Computed values

Within r²SCAN+rVV10, Y-substituted anatase TiO₂ with 2 Y on the Ti sublattice and 1 vacancy on the O sublattice per 24 f.u. (Pm-symmetry configuration, lowest in energy of those found, stress σ = 0) (remark: not checked against measurements) is found to have a minimum Ti bond distance d_min of 1.745 angstrom, a max. Ti displacement from ideal site of 0.30 angstrom and a minimum Y bond distance d_min of 2.124 angstrom.